diamond cubic Si in Fd$\bar{3}$m, Se–Se complex (Se$_{\mathrm{Si}}$–Se$_{\mathrm{Si}}$), charge +1, spin 1/2, about D3d symmetry, nucleus: Si with 4 Si at 2.35 to 2.36 Å, 4.41 Å from the atom with the most spin, mean of 6 alike
functional: hybrid DFT (HSE06)
remark: probably depends on the cell's size; sensitive to the k-mesh; the isotropic part lacks core polarization
²⁹Si Fermi contact term: -8.15 MHz
b(²⁹Si) (A∥ = a + 2b): 0.06 MHz

zinc-blende SiGe in F-43m, P on Ge's site next to P on Si's site, an ordered alloy, charge +1, spin 1/2, about C3v symmetry, nucleus: Si with 1 P at 2.30 Å and 3 Ge at 2.40 to 2.42 Å, 4.03 Å from the atom with the most spin, mean of 3 alike
functional: PBEsol on HSE06 geometries
remark: the isotropic part lacks core polarization
²⁹Si Fermi contact term: 3.49 MHz
b(²⁹Si) (A∥ = a + 2b): -0.92 MHz

monoclinic HfO2 in P21/c, Nb on Hf's site next to Si on Hf's site, charge 0, spin 1/2, about C1 symmetry, nucleus: Si with 4 O at 1.64 to 1.72 Å, part of the defect, 3.81 Å from the atom with the most spin
functional: PBEsol on HSE06 geometries
remark: the isotropic part lacks core polarization
²⁹Si Fermi contact term: -5.22 MHz
b(²⁹Si) (A∥ = a + 2b): -0.38 MHz

4H-SiC in P6$_3$mc, Ti–Si complex (Ti$_{\mathrm{Si}}$–Si$_{\mathrm{C}}$), 4H polytype, charge +1, spin 1/2, on the quasi-cubic site of C and the quasi-cubic site of Si, about C3v symmetry, nucleus: Si with 3 Si at 2.19 to 2.20 Å and 1 Ti at 2.49 Å, part of the defect and with the most spin
functional: PBEsol on HSE06 geometries
remark: the isotropic part lacks core polarization
²⁹Si Fermi contact term: -117 MHz
b(²⁹Si) (A∥ = a + 2b): -42.2 MHz

zircon-type ZrSiO$_4$, O vacancy defect (Vac$_{\mathrm{O}}$), charge +1, spin 1/2, about Cs symmetry, nucleus: Si with 3 O at 1.61 Å, with the most spin
functional: hybrid DFT (HSE06)
remark: this charge is never the stable one; the isotropic part lacks core polarization
²⁹Si Fermi contact term: -493 MHz
b(²⁹Si) (A∥ = a + 2b): -40.8 MHz

β-Si$_3$N$_4$, Ti–Al complex (Ti$_{\mathrm{Si}}$–Al$_{\mathrm{Si}}$), charge 0, spin 1/2, about C1 symmetry, nucleus: Si with 4 N at 1.73 to 1.74 Å, 3.34 Å from the atom with the most spin
functional: r2SCAN on HSE06 geometries
remark: the isotropic part lacks core polarization
²⁹Si Fermi contact term: 5.91 MHz
b(²⁹Si) (A∥ = a + 2b): -0.48 MHz

zircon-type HfSiO$_4$, H–La complex (H$_{\mathrm{i}}$–La$_{\mathrm{Hf}}$), charge -1, spin 1/2, about C1 symmetry, nucleus: Si with 4 O at 1.62 to 1.64 Å, 1.87 Å from the atom with the most spin
functional: hybrid DFT (HSE06)
remark: this charge is never the stable one; the isotropic part lacks core polarization
²⁹Si Fermi contact term: 29.6 MHz
b(²⁹Si) (A∥ = a + 2b): -1.48 MHz

α-quartz SiO$_2$, S–N complex (S$_{\mathrm{O}}$–N$_{\mathrm{O}}$), charge 0, spin 1/2, about C1 symmetry, nucleus: Si with 3 O at 1.61 to 1.62 Å and 1 N at 1.69 Å, 1.69 Å from the atom with the most spin
functional: hybrid DFT (HSE06)
remark: the isotropic part lacks core polarization
²⁹Si Fermi contact term: 35.6 MHz
b(²⁹Si) (A∥ = a + 2b): -0.83 MHz